TiSi (titanium monosilicide) (space group Cmmm, no. 65), under biaxial strain of +2% in the (100) plane; vdW-DF2; atomic volume: 16.0 A^3/atom